DFT (r2SCAN) run on Pt3PdBa2Sb4 (P-4m2) finished: average atomic basin volume of barium from Bader analysis = 25.4 Å3, average atomic basin volume of palladium from Bader analysis = 21.5 Å3, average atomic basin volume of platinum from Bader analysis = 25.5 Å3, average atomic basin volume of antimony from Bader analysis = 23.7 Å3
DFT (r2SCAN) run on perovskite GaLuO3 (Pnma) finished: average atomic basin volume of lutetium from Bader analysis = 11.4 Å3, average atomic basin volume of gallium from Bader analysis = 6.8 Å3, average atomic basin volume of oxygen from Bader analysis = 11.7 Å3